DFT results

Formula	Space group	Theory	Remark	Result
ZnCo2Si	Fm-3m, No. 225	r2SCAN	-	mean atomic volume 11 A^3/atom
GaPtRuFe	F-43m, No. 216	r2SCAN	-	R(450 nm) 58 %; R(550 nm) 52 %; R(633 nm) 53 %; R(650 nm) 53 %
Al4CuCa	Cmcm, No. 63	r2SCAN	-	mean atoms-in-molecules (AIM) basin volume for Ca 13.4 Å^3; mean atoms-in-molecules (AIM) basin volume for Cu 26.9 Å^3; mean atoms-in-molecules (AIM) basin volume for Al 16.7 Å^3
KZnInCl4	P21/m	r2SCAN+rVV10	-	main component Vzz of the EFG tensor at K -1.51 ×10²¹ V/m²; K-site field-gradient asymmetry parameter 0.34; magnitude of CQ(K) 2.20 MHz; maximum potassium nuclear quadrupole resonance (NQR) frequency 1.12 MHz; main component Vzz of the EFG tensor at Zn -1.13 ×10²¹ V/m²; Zn-site field-gradient asymmetry parameter 0.60
beta-V3S	-	r2SCAN	-	3d orbital population per V atom (occupied states) 4.1; normalized first moment of the occupied V 3d projected density of states about EF -1.99 eV; 3p orbital population per S atom (occupied states) 4.4; normalized first moment of the occupied S 3p projected density of states about EF -7.10 eV
platinum monosilicide	R-3m, No. 166	r2SCAN	-	Re(ε) at 633 nm -7.4; imaginary part of the relative permittivity at 633 nm 14
Y4CS	P2/m, No. 10	r2SCAN	metallic, and in good metals electrons carry most of the heat	bulk-to-shear modulus ratio 1.93; longitudinal wave velocity 4.82 km s⁻¹; vt 2.67 km s⁻¹; Debye sound velocity vD 2.97 km s⁻¹; TD 304 K; theoretical minimum κL 0.66 W m-1 K-1
Al2Pd4ZrY	P-6m2, No. 187	r2SCAN	-	G-modulus 43.3 GPa; tensile modulus 117 GPa; negative ratio of transverse to axial strain 0.35; calculated density 7.65 g cm⁻³; bulk modulus (K) 131 GPa; AU 0.07
Nb2Cr3Ir	P63/mmc	r2SCAN	-	mean atoms-in-molecules (AIM) charge on Nb 0.93 e; mean atoms-in-molecules (AIM) charge on Cr 0.08 e; mean atoms-in-molecules (AIM) charge on Ir -2.10 e
Cu6TlO8I	Fm-3m, No. 225	r2SCAN	-	wavelength of the dip in R(λ) 460 nm; dip reflectance 25 %
Li2PtCl4	P4/mmm	r2SCAN shifted to the HSE06 gap	-	calculated optical absorption onset relative to Eg 2.61 eV; energy at which direct absorption first reaches 10 per micrometre 5.16 eV; direct optical absorption coefficient α at λ = 589 nm 0.00 per μm; limiting efficiency of a 0.5-micrometre-thick solar cell based on the direct absorption spectrum 0.1 %
AgZrSi	P-6m2, No. 187	r2SCAN	-	R(450 nm) 47 %; R(550 nm) 51 %; R(633 nm) 51 %; R(650 nm) 52 %
Cu15Nb2V3Se20	P-42m	r2SCAN	-	electron DOS effective mass 2.4 m0; effective conduction band density of states (300 K) 9.4e+19 cm⁻³; energy difference between the first and second conduction bands 0.03 eV; effective mass of a hole (m*h) 0.91 m0; hole DOS effective mass 1.3 m0; hole effective density of states (Nv) at 300 K 3.6e+19 cm⁻³
FeMo2	I4/mcm, No. 140	r2SCAN	-	average imaginary part of the interband relative permittivity (800–2500 nm) 63
In2Mg2SrBa2	R-3m, No. 166	r2SCAN	-	lightness (L*) 79; a* value 0.00; color parameter b* 4; C*ab 4
TaMgSrBaO6	F-43m, No. 216	r2SCAN	-	bulk elastic modulus 132 GPa
Al4InTe7	Pmn2_1, No. 31	r2SCAN+rVV10	-	electron band mass 2.50 m0
SnRhY2	P2_1/m, No. 11	r2SCAN	-	4d orbital population per Y atom (occupied states) 1.9; normalized first moment of the occupied Y 4d projected density of states about EF -1.92 eV; 4d orbital population per Rh atom (occupied states) 8.4; normalized first moment of the occupied Rh 4d projected density of states about EF -2.44 eV; 5s orbital population per Sn atom (occupied states) 1.4; normalized first moment of the occupied Sn 5s projected density of states about EF -7.60 eV
Rb3PO3S	R3c, No. 161	r2SCAN	-	electron DOS effective mass 0.44 m0; effective conduction band density of states (300 K) 7.3e+18 cm⁻³; energy difference between the first and second conduction bands 0.95 eV; effective mass of a hole (m*h) 19 m0; hole DOS effective mass 20 m0; hole effective density of states (Nv) at 300 K 2.2e+21 cm⁻³
Pt2Sc2SbAs	Pm, No. 6	r2SCAN	-	5p orbital population per Sb atom (occupied states) 3.7; mean energy of the filled antimony 5p states measured from the valence band edge -3.92 eV; 4s orbital population per As atom (occupied states) 1.7; mean energy of the filled arsenic 4s states measured from the valence band edge -11.83 eV; 4p orbital population per As atom (occupied states) 3.9; mean energy of the filled arsenic 4p states measured from the valence band edge -3.93 eV
WKSbO6	Ima2, No. 46	r2SCAN shifted to the HSE06 gap	-	energy at which direct absorption first reaches 1 per micrometre 4.71 eV; calculated optical absorption onset relative to Eg 0.26 eV; energy at which direct absorption first reaches 10 per micrometre 4.96 eV; direct optical absorption coefficient α at λ = 589 nm 0.00 per μm; limiting efficiency of a 0.5-micrometre-thick solar cell based on the direct absorption spectrum 0.0 %
FeK2P2S6	P2_1/c, No. 14	r2SCAN	-	net magnetization 0.0 μ_B/atom
VSe2	P63/mmc	r2SCAN+rVV10	-	400–700 nm absorption cross section per volume of a sphere in water in the small-particle limit 12 μm²/μm³; 700–1350 nm absorption cross section per volume of a sphere in water in the small-particle limit 3.5 μm²/μm³
Li2MnV(PO4)2F2	P-1	r2SCAN+U	-	average manganese spin moment with its induced spin polarisation included 4 μB; average vanadium spin moment with its induced spin polarisation included 2 μB